Calculated properties

compound & symmetry & system & method & remark & result \\
\hline
α-quartz SiO$_{2}$(0001) with a geminal silanol density of 9.7 nm⁻² & - & surface O atom (bonded to H, and to C of the adsorbate; accepting an H bond from O, donating an H bond to O; 0.6 Å above the adsorbate-free surface's top heavy atom) beside reacted CH2 (turned into CH3O (with OH from the slab, on Si)), adsorbate coverage of 0.70 per nm² & PBEsol ΔSCF on r2SCAN+rVV10 geometries & its lab check passed, but had no case like this; other products may be lower & core-level O 1s binding energy (from the vacuum level of the adsorbate-free surface, calibrated to one measured line) 538.64 eV; core-level O 1s binding-energy shift (relative to the substrate's own line) 0.66 eV \\
ZrCo$_{2}$Si$_{2}$ & I4/mmm & - & r2SCAN & not checked against measurements & share of the projected density of states at the Fermi level (Si p orbitals) 11 %; share of the projected density of states at the Fermi level (Si d orbitals) 1 % \\
a-TiO$_{2}$ slab with 4.1 surface OH per nm² & - & inhibitor layer of trimethoxy(propyl)silane (bound by Si(nPr)(OMe)3 + H* → SiC5H13O2* + CH4O), supercell area of 1.46 nm² & ωB97M-V//r2SCAN+rVV10 & r2SCAN+rVV10 missed its lab check on layers' densities and losses; one patch of a glass that a learned potential made; sensitive to the site & reaction energy per added molecule (from 0 to 0.7 per nm²) -1.32 eV; reaction energy per added molecule (from 0.7 to 1.4 per nm²) -1.06 eV; reaction energy per added molecule (from 1.4 to 2 per nm²) -0.72 eV; reaction energy per added molecule (from 2 to 2.7 per nm²) -0.34 eV \\
polar orthorhombic (Pca21) ZrO$_{2}$ with Gd on 6.25% of the cation sites and compensating vacancies on 1.56% of the O sites & - & zero stress, single Zr$_{30}$Gd$_{2}$O$_{63}$ SQS, homogeneous polarization switching via Pbcm, O ions crossing the cation planes & r2SCAN & the same calculation in r2SCAN+rVV10 missed its lab check; real films switch at far lower fields & intrinsic coercive field from the path's steepest slope (forward) 16.1 MV/cm; intrinsic coercive field from the path's steepest slope (backward) 14.6 MV/cm \\
β-Si$_{3}$N$_{4}$(0001) termination carrying 6.0 NH$_{2}$ + 6.0 NH per nm² & - & C atom (in C7H13N2Zr; bonded to 3 H and N; one of 2 alike) of the adsorbed product of the step N-Zr(C5H5)(NMe2)2* + NH3 → N-Zr(C5H5)(NH2)(NMe2)* + HNMe2 (earlier: ZrCp(NMe2)3 binds at N-H and loses NMe2 as HNMe2), adsorbate coverage of 0.67 per nm² & r2SCAN ΔSCF on r2SCAN+rVV10 geometries & not checked against measurements; the product may have lower forms & core-level C 1s binding-energy shift (relative to C bonded to 3 H and N in gaseous ZrCp(NMe2)3) -1.15 eV; initial-state part of the C 1s shift (relative to C bonded to 3 H and N in gaseous ZrCp(NMe2)3) -0.43 eV; final-state (screening) part of the C 1s shift (relative to C bonded to 3 H and N in gaseous ZrCp(NMe2)3) -0.72 eV \\
amorphous Al2O3 & - & one N2 molecule, at one cell's lowest site, centred 1.64 Å from the nearest atom of the undisturbed glass, closest contact N to Al 2.45 Å & r2SCAN+rVV10 & not checked against measurements; a learned potential made the glass; bonds of the glass change; for the intact gas, which may also react with the glass & solution energy (from the free gas, negative if bound) 0.68 eV; zero-point correction to the solution energy 0.06 eV \\
Ga$_{2}$O$_{3}$ (amorphous) & - & Ga atom (bonded to 5 O; 2.44 Å from the defect) at interstitial H (charge -1; as H on metal; nearest metals Ga at 1.6 Å, Ga at 2.4 Å, Ga at 2.6 Å, Ga at 2.9 Å and Ga at 2.9 Å) & r2SCAN & such values missed their lab check; a learned potential made the glass; the structure isn't a minimum in HSE06; usually not the lowest form at this charge & quadrupole coupling C_Q of ⁷¹Ga 19.0 MHz; field-gradient asymmetry η 0.81 \\
gaseous Al(hfac) & - & name: (hexafluoroacetylacetonato)aluminium & ωB97M-V//ωB97X-D3(BJ) & not checked against measurements & vertical ionization energy 8.46 eV; adiabatic ionization energy 7.91 eV; vertical electron affinity 1.65 eV; adiabatic electron affinity 2.22 eV; anion vertical detachment energy 2.75 eV \\
monoclinic HfO$_{2}$ & P2$_{1}$/c & Cr dopant on a Hf site (Cr$_\text{Hf}$), charge -1, spin 3/2, about C1 symmetry, nucleus: O with 1 Cr at 2.04 Å and 2 Hf at 2.05 to 2.12 Å, 2.04 Å from the atom with the most spin & HSE06 & - & net p spin on the atom (in its PAW sphere) -0.007 electrons \\
Zr & P6$_{3}$/mmc & Ta dissolved & r2SCAN & this method missed its lab check on differences between solutes & equilibrium activation energy of diffusion by vacancies, from its most stable site 3.21 eV \\
one Mn atom on free-standing monolayer 1H-TaS2 with one S vacancy in the upper face & - & where it lands from above & rev-vdW-DF2 & - & Bader charge of Mn 0.49 e; Hirshfeld moment of Mn 3.98 μB; net spin moment 4.32 μB; shortest Mn-S distance 2.36 Å; shortest Mn-Ta distance 2.73 Å \\
(0001) face of ruthenium with 25% of its hcp hollows filled by oxygen in a 2×2 superstructure & - & O atom (bonded to C, and to Ru of the surface) of intact adsorbed tBuCOOH, adsorbate coverage of 0.99 per nm² & r2SCAN+rVV10 & - & bond length O-C 1.24 Å; bond length O-Ru (to the surface) 2.11 Å; height above the adsorbate-free surface's top heavy atom 0.9 Å \\